DFT results

A Se atom occupying an Al lattice site in chalcopyrite AlCuS$_2$ (site fraction 1/8) was studied in r2SCAN meta-GGA (remark: doubtful), where its total magnetization of the cell equals 0.996 μB. A neutral O interstitial in GaAl4As3Sb2 (I-4m2) (30-atom cell) was studied in HSE06 hybrid DFT, where its calculated widest gap in the density of states around E$_F$ equals 1.346 eV and its calculated E$_{LUMO}$ − E$_{HOMO}$ equals 1.346 eV. Zn substituting for Ni in Ni3N (P6322) (1 in 18) was studied in r2SCAN meta-GGA, where its average DOS within approximately ±0.4 eV of the Fermi level equals 0.532 states/eV per atom. Within DFT (PBEsol), orthorhombic As$_3$K$_4$PRb$_8$ (Imm2) is found to have a calculated E$_{gap}$ of 0.00 eV. Hf substituting for Sc (site 2 of 2) in Sc3S4 (Cmmm) (1 in 12) was studied in DFT (PBEsol), where its substitutional energy equals 0.98 eV. The neutral Cu vacancy in tetragonal AlCuTi (I4mm) (27-atom cell, μ$_i$ = μ$_i$(pure element)) was studied in HSE06 hybrid DFT (remark: doubtful: it includes the strain energy of another functional's geometry), where its energy of formation equals 1.19 eV. Within r2SCAN meta-GGA, WIrRh3Ni3 (P-4m2) is found to have a net spin moment of 0.43 μ_B/atom. Within DFT (PBEsol), monoclinic Sb$_2$TiZr(100) surface (P2$_1$) (11.0 Å slab) is found to have a specific surface energy of 1.33 J m⁻². orthorhombic CaIn$_2$Ni(001) surface (Cmcm) (15.0 Å slab) was studied in HSE06 hybrid DFT (remark: doubtful: it includes the strain energy of another functional's geometry), where its specific surface energy equals 1.20 J m⁻². hexagonal Ba$_2$Li$_2$PSb(11-20) surface (P-6m2) (7.0 Å slab) was studied in r²SCAN+D4 (remark: doubtful: it includes the strain energy of another functional's geometry), where its specific surface energy equals 0.76 J m⁻². Within HSE06 hybrid DFT, Ir is found to have an average DOS within approximately ±0.4 eV of the Fermi level of 0.664 states/eV per atom. trigonal Mn$_3$PtRh$_2$ (P-3m1) was studied in DFT (PBEsol), where its lattice parameter along the a axis equals 4.271 Å, its c equals 10.46 Å, its crystal density equals 11.37 g/cm^3, its mean distance to the closest neighbouring atom equals 2.597 Å and its minimum nearest-neighbour distance equals 2.582 Å.